Calculated properties

Compound & Symmetry & Case & Functional & Remark & Result \\
\hline
non-crystalline InGaZnO$_{4}$ with 6.9 surface OH groups per square nanometer & - & full inhibitor layer of (dimethylamino)trimethylsilane (bound by SiMe3(NMe2) + H* → SiC3H9* + C2H7N), 1.16 nm² cell, 3.4 molecules per nm² & ωB97M-V//r2SCAN+rVV10 & r2SCAN+rVV10 missed its lab check on layers' densities and losses; one patch of a glass that a learned potential made; the slab has a lower form & reaction energy per molecule, averaged over the layer -0.96 eV; re-adsorption reaction energy of the least strongly bound molecule -0.73 eV \\
zirconium sulfocarbide MAX phase & P6$_{3}$/mmc & r2SCAN structure & HSE06 + Boltzmann transport with a constant mean free path & not checked against measurements & transverse ordinary magnetoresistance Δρ/ρ$_{0}$ (three-axis mean, B × mean free path = 100 T·nm) 3.1 %; transverse ordinary magnetoresistance Δρ/ρ$_{0}$ (three-axis mean, B × mean free path = 1000 T·nm) 100 %; orbital Δρ/ρ (B ∥ I, three-axis average, Bℓ = 100 T nm) 1.3 %; orbital Δρ/ρ (B ∥ I, three-axis average, Bℓ = 1000 T nm) 24 % \\
Sc-doped wurtzite GaN with Sc on 50% of cation sites, confined to alternate (0001) planes & - & stress-free, Ga24Sc24N48 cell, uniform polarization reversal through the layered hexagonal structure & LDA & the same calculation in r2SCAN+rVV10 missed its lab check; real films switch at far lower fields & homogeneous-switching coercive field from the path's steepest slope, forward 11.9 MV/cm; backward-switching intrinsic E$_{c}$, from the steepest gradient of the energy–polarization path 11.9 MV/cm \\
a vacancy of W beside an adatom of H in free-standing monolayer 2H-WSe2 & - & - & HSE06 & the spin is unsure; such sites, shapes and spins missed their lab check & total spin magnetisation (q = -2) 1 Bohr magnetons \\
gas-phase reaction AlMeCl2 + HF → AlMeFCl + HCl & - & - & r2SCAN-D4//PBE0-D3(BJ) & - & ΔH_298K for the reaction -25.4 kJ/mol \\
quartz (silicon dioxide) & P3$_{2}$21 & $\mathrm{B_{i}}$, in its lowest form at each charge & r2SCAN & a doubtful state; not checked against measurements & algebraically smallest eigenvalue of P$_{ij}$, the elastic dipole tensor, in the +3 charge state with E$_{F}$ at the valence-band edge (positive if the crystal expands) -2.8 eV; median eigenvalue of P$_{ij}$ for q = +3 and E$_{F}$ = E$_{v}$ (positive = lattice expansion) -1.2 eV; largest principal value of the elastic dipole tensor in charge state +3 with the Fermi level at the VBM (positive for lattice expansion) -0.7 eV \\
clean (0001) surface of ruthenium & - & O atom (in CO; bonded to C; one of 2 alike) of the adsorbed product of the step Co(C5H5)(CO)* → Co(C5H5)* + CO* (earlier: CoCp(CO)2 dissociates at its bond to CO), coverage 0.99 per nm² & PBEsol ΔSCF on r2SCAN+rVV10 geometries & its lab check passed, but had no case like this; not fully relaxed in its magnetic state; may be in another magnetic state; the product may have lower forms & O 1s XPS peak position on a Fermi-referenced binding-energy scale calibrated with one measured line 531.81 eV \\
gaseous Cl2 & - & name: chlorine & ωB97M-V//ωB97X-D3(BJ) & - & vertical IP 11.46 eV; adiabatic ionization energy 11.34 eV; electron affinity (adiabatic) 2.45 eV \\
gas-phase dissociative ionization e⁻ + YCl2(OMe) → YCl2 + OCH3⁺ (rearranged) + 2 e⁻ & - & - & PBE0-D3(BJ)//ωB97X-D3(BJ) & not checked against measurements & thermochemical reaction threshold ΔE(0 K) 12.21 eV \\
hydrogenated amorphous silicon carbon nitride (SiCN:H) with 21 at.% H (model composition Si$_{46}$N$_{32}$C$_{26}$H$_{28}$) & - & one NH3 molecule, at one cell's bottleneck, in a ring of 8 Si, 3 C and 5 N atoms, centred 1.33 Å from the nearest atom of the undisturbed glass, closest contact H to H 1.70 Å, at the transition state & r2SCAN+rVV10 & the glass is a bond-switching model; bonds of the glass change; for the intact gas, which may also react with the glass; counted from a lower form of the glass; a lower path may be missing & highest harmonic normal-mode frequency of the gas species with the glass network fixed 3630 1/cm; harmonic vibrational frequency of the guest's 2nd highest mode with the glass atoms frozen 3500 1/cm; harmonic wavenumber ν̃ of the 3rd highest guest mode in a rigid glass matrix 3400 1/cm; rigid-host harmonic frequency ω of guest mode 4 (in descending order of frequency) 1640 1/cm; rigid-host harmonic frequency ω of guest mode 5 (in descending order of frequency) 1620 1/cm; rigid-host harmonic frequency ω of guest mode 6 (in descending order of frequency) 1140 1/cm \\
bond scission in adsorbed PH$_{2}$ yielding PH* + H* on the Ni/Si termination of NiSi(010) (Miller indices for b < a < c) & - & - & r2SCAN+rVV10//rev-vdW-DF2 & not checked against measurements & energy change of the surface reaction, each species adsorbed on its own -0.81 eV \\
the reaction C2H4* + O* → CH2CH* + OH* on Cu(111) & - & - & r2SCAN+rVV10//rev-vdW-DF2 & the same calculation in rev-vdW-DF2 missed its lab check & activation barrier from reactants adsorbed at infinite separation 1.02 eV \\